Simulation summary

Within r2SCAN, Si on Hf's site next to interstitial O in HfO2 (Pca21) (charge +2, at a 3-fold site of O, C1 symmetry) is found to have a ⟨d(Si–O)⟩ over 3 O neighbors of the defect Si of 1.674 Å, a bond length O–O, 2nd shortest at the defect of 1.485 Å, a shortest O–O bond length at the defect of 1.462 Å and a net μ_spin of 0 Bohr magnetons.